Simulation summary

formula, space group, system, method, remark, result
FrNS3, R3m, -, r²SCAN, without LO-TO splitting, ω_max(Γ) 811 cm^-1
CdI2-type silicon disulfide, "P-3m1, #164", +1.5% uniaxial strain parallel to [11-20], PET-OMAD-S+D3(BJ) (machine-learned potential), -, E_strain 2.224 meV per atom; uniaxial normal stress (compression negative) 2.845 GPa
Pd2Ga3, P-3m1, -, rVV10, -, E_form -0.47 eV/atom
CdLi2Se3SnTe, "Cm, #8", -, mBJ, -, CBM effective mass 0.26 m_e
Mo2RhNi, Pmmm, -, r²SCAN+rVV10, -, atomic volume 13.7 Å³ per atom
AuKSe, "Cmcm, #63", -, LDA, -, harmonic average of the effective mass of holes over crystal directions 0.643 m_e
CaClCs2I3, "Immm, #71", -, DD-r²SCANH, -, calculated energy band gap 6.66 eV
AlBIn4Ir4, "C2/m, #12", -, vdW-DF-cx, -, density of states N(E) averaged over approximately E_F ± 0.2 eV 0.337 states/eV per atom
ordered In0.6Ga0.2Al0.2Sb, "R3m, #160", -, optB86b-vdW, doubtful: it includes the strain energy of another functional's geometry, E_form -0.07 eV/atom
AuLaMgP2, "P3m1, #156", -, LDA, -, calculated E_g (direct) 1.045 eV
HfN4Ru3, "Pm-3m, #221", -, PBEsol, -, lowest optical phonon frequency at Γ (imaginary shown as negative) -404.4 cm^-1
AsCo5, "Cmmm, #65", -, r²SCAN, doubtful: it relaxed to a cell whose proportions differ from the given one's by over 8%, density of states N(E) averaged over approximately E_F ± 0.2 eV 0.778 states/eV per atom; spin polarization ratio near the Fermi energy -56.43 %; G_H 54.92 GPa; Hill Young's modulus E_H 144.3 GPa; maximum local spin moment 2.011 μB; Poisson's ratio from the Hill-averaged bulk and shear moduli 0.314
Sb2SSe2, Pnnm, -, PBEsol, -, atomic volume 26.2 Å³ per atom
ordered KTe0.5S1.5, "Cc, #9", -, PET-OMAD-S (machine-learned potential), -, G_H 9.16 GPa; Hill Young's modulus E_H 22.78 GPa; Poisson's ratio from the Hill-averaged bulk and shear moduli 0.244; polycrystalline longitudinal sound velocity 3.108 km s⁻¹; transverse acoustic velocity v_T in polycrystalline form 1.809 km s⁻¹; elastic Debye temperature θ_D 192.6 K
CuSn2, "Fm-3m, #225", -, PBEsol, without LO-TO splitting, ω_max(Γ) 133 cm^-1
AgAl2CuSe4, "I-42m, #121", -, PET-OMat-S+D3(BJ) (machine-learned potential), -, E_form -0.54 eV/atom
AgZn3, I4/mmm, on the lattice of PdZn3, r²SCAN, -, ρλ along the c-axis 9.459 10⁻¹⁶ Ω m²
HInS, "P-6m2, #187", at the lattice parameters of LaSH, SG4, -, calculated energy band gap 0.00 eV
Al2Se5, C2/m, -3% uniaxial strain along [010], r²SCAN+D3(BJ), -, calculated E_g (direct) 1.984 eV
ordered In0.25Ga0.5Al0.25Sb, "P-42m, #111", -1% isotropic strain within the (001) plane, CAM-B3LYP, -, calculated E_g (direct) 2.945 eV; E_strain 1.994 meV per atom; average in-plane stress (tensile positive) -0.968 GPa
Ag6Ca3MgSc2, "I4mm, #107", -, r²SCAN+D3(BJ)-ATM, -, E_form -0.25 eV/atom
CuHfSc2, "P4/mmm, #123", -, HSE12s+SOC, without LO-TO splitting, ω_max(Γ) 183 cm^-1
VHf2NbC4, Cmmm, on the lattice of VTa2NbC4, LDA, -, density of states N(E) averaged over approximately E_F ± 0.2 eV 0.383 states/eV per atom
CaIrNiSi2, "I-4m2, #119", -, PBEsol+SOC, -, calculated energy band gap 0.00 eV
I6KLaNa2, "R3, #146", -, r²SCAN, -, atomic volume 43.6 Å³ per atom
Ta3ZrW2, P4/mmm, -, r²SCAN, -, atomic volume 18.0 Å³ per atom
Ag3FO4Se, "P-43m, #215", -, HISS, -, lowest optical phonon frequency at Γ (imaginary shown as negative) 48.95 cm^-1
BaILuO6, "P312, #149", -, r²SCAN+D4, -, lowest optical phonon frequency at Γ (imaginary shown as negative) 64.64 cm^-1; mean clamped-ion dielectric constant 3.196; n_∞ (orientational average) 1.788; signed birefringence (n_ε − n_ω) -0.129
D019 WCo3, P63/mmc, -3% biaxial strain in the (0001) plane, r²SCAN, -, lowest optical phonon frequency at Γ (imaginary shown as negative) 107.3 cm^-1
AgAlSe8Tl4, "P-42m, #111", -, optPBE-vdW, -, atomic volume 30.5 Å³ per atom
RaSe3Sr2, "P-3m1, #164", +2% isotropic strain within the (11-20) plane, r²SCAN+D3(BJ)-ATM, without LO-TO splitting, ω_max(Γ) 178 cm^-1
HfSiZr, "P4/nmm, #129", at the lattice parameters of HfTiSi, HISS, without LO-TO splitting, ω_max(Γ) 422 cm^-1